protonolysis reaction ScBr3(g) + H2O2(g) → Sc(OOH)Br2(g) + HBr(g) by ωB97X-D3(BJ) => Sc-O distance (new bond in the first product) 1.94 Å, Sc-O Mayer bond order (new bond in the first product) 1.24, Hirshfeld charge on the Sc in the first product 0.61 e, H-Br distance (new bond in the second product) 1.42 Å, H-Br Mayer bond order (new bond in the second product) 0.99
Sc(N(CH3)2)3 + CH3OH → Sc(N(CH3)2)2(CH3O) + HN(CH3)2 (gas phase) by ωB97X-D3(BJ) => Sc-O distance (new bond in the first product) 1.88 Å, Sc-O Mayer bond order (new bond in the first product) 0.85, Hirshfeld charge on the Sc in the first product 0.73 e, H-N distance (new bond in the second product) 1.01 Å, H-N Mayer bond order (new bond in the second product) 0.98
gas-phase ligand exchange Sc(acac)3 + AlH3 → ScH(acac)2 + AlH2(acac), acac: acetylacetonate by ωB97X-D3(BJ) => Sc-O distance (reacting bond in the first reactant) 2.09 Å, Sc-O Mayer bond order (reacting bond in the first reactant) 0.92, Hirshfeld charge on the Sc in the first reactant 0.54 e, Al-H distance (reacting bond in the second reactant) 1.59 Å, Al-H Mayer bond order (reacting bond in the second reactant) 0.95, Hirshfeld charge on the Al in the second reactant 0.49 e